First-principles data

[WC] LaNi₂Sn₂ (space group I4/mmm, no. 139), under 8 GPa: calculated band-gap energy = 0.0 eV
[HSE06] ScAlIn₂N₄ (space group P2/m, no. 10), (001) in-plane biaxial strain of +1%: calculated band-gap energy = 1.8 eV
[PBE] FeCoPtNi (space group Pmmm, no. 47), +2% [010] uniaxial strain, lateral dimensions fixed: calculated band-gap energy = 0.0 eV
[PBE0@PBE] In2GaAlN4 (space group P3m1): calculated band-gap energy = 1.8 eV
[HSE06@PBE] Mg₂HfPbO₆ (space group Amm2, no. 38): calculated band-gap energy = 2.3 eV
[PBEsol] Hf₃TiN₄ (space group P2₁/m, no. 11), (100) in-plane biaxial strain of -2.4%: calculated band-gap energy = 0.0 eV
[AM05] Zn2SeTe (space group R3m), +2.4% biaxial strain in the (0001) plane: calculated band-gap energy = 0.7 eV; vs experiment: unstrained ZnSe0.5Te0.5 (alloy, F-43m): band gap = 2.3 eV
[r²SCAN+D3(BJ)] Ga₄N₂PAs (space group Imm2, no. 44): calculated band-gap energy = 0.0 eV
[PBE] Ge₄S₂SeTe (space group Pm, no. 6), (001) in-plane biaxial strain of -1%: calculated band-gap energy = 0.5 eV
[PBE0] rock-salt CaS: calculated band-gap energy = 4.5 eV; vs experiment: band gap = 4.4 eV (indirect)
[r²SCAN] TaVS₅ (space group P2/m, no. 10): calculated band-gap energy = 0.0 eV
[LDA] PbSi₅C₆ (space group P3m1, no. 156), (0001) in-plane biaxial strain of -3.6%: calculated band-gap energy = 0.0 eV